Calculated properties

formula  case  functional  remark  result
gaseous SiHCl2I  name: dichloroiodosilane  binary-encounter-Bethe (BEB) theory on G0W0 levels//ωB97X-D3(BJ)  this method missed its lab check  peak electron-impact TICS 15.2 Å²
gaseous Cu(OEt)  name: ethoxocopper  binary-encounter-Bethe (BEB) theory on G0W0 levels//ωB97X-D3(BJ)  not checked against measurements  peak electron-impact TICS 12.1 Å²; electron ionization (EI) cross-section peak energy 92 eV